HSE06 ΔSCF on r²SCAN geometries gives an In atom (neighbours O at 2.06, 2.14, 2.21 and 2.63 Å; H at 1.69 Å; nearest metal In at 3.17 Å; 1.69 Å from the defect) at an O vacancy holding two H (charge 0; as two H on metals; the missing O was bonded to 1 In, 1 Ga and 1 Zn; nearest metals Zn at 2.6 Å, In at 2.6 Å, Ga at 2.7 Å, Zn at 2.9 Å and Zn at 3.2 Å) in underdense amorphous InGaZnO4 of density 5.53 g/cm³ (remark: not checked against measurements; a learned potential made the glass) a ΔBE(In 3d) relative to the In mean in the defect-free film of 0.03 eV.